PBEsol gives substitutional Fe on the Cr site (site 2 of 2) in Cr2 Mn1 O6 Sn1 (R3, No. 146) (1 in every 8 substituted) a net spin moment of the cell of 6 μB and a largest spin moment on one atom of 4.059 μB.

PBEsol gives a neutral vacancy on the F sublattice (site 1 of 3) in Cu1 F6 Si1 (P-1, No. 2) (32-atom supercell) a net spin moment of the cell of 3 μB and a largest spin moment on one atom of 0.661 μB.

r2SCAN predicts that a neutral vacancy on the Ra sublattice in a sheet of Br6 Ga2 Ra1 (36-atom supercell) has a net spin moment of the cell of 2 μB and a largest spin moment on one atom of 0.091 μB.

mTASK gives a neutral Cu interstitial in La1 Nb1 O4 (P2/c, No. 13) (24-atom supercell) a net spin moment of the cell of 1.001 μB and a largest spin moment on one atom of 0.414 μB.

HSE06 gives substitutional Pb on the Sn site in Ni1 Pd9 Sn2 (P4/mmm, No. 123) (1 in every 4 substituted) (remark: doubtful: the cells may be in different spin or electronic states, so their differences needn't come from the stated change) a net spin moment of the cell of 4.723 μB.

LDA predicts that V substituting for Si in Si (Ia-3) (1 in 64) (remark: doubtful: the moment doesn't fit the electron count, so bands are partly filled on this k-mesh) has a net spin moment of the cell of 1.75 μB and a largest spin moment on one atom of 1.541 μB.

PBEsol predicts that substitutional Bi on the Co site in wurtz-kesterite Li2CoSnS4 (1 in every 4 substituted) has a net spin moment of the cell of 8 μB and a largest spin moment on one atom of 2.051 μB.

r2SCAN gives a neutral vacancy on the I sublattice (next to 3 In, 1 Rb and 2 Tl) in I4 In2 Rb1 Tl1 (P2/m, No. 10) (32-atom supercell) a net spin moment of the cell of 1 μB and a largest spin moment on one atom of 0.147 μB.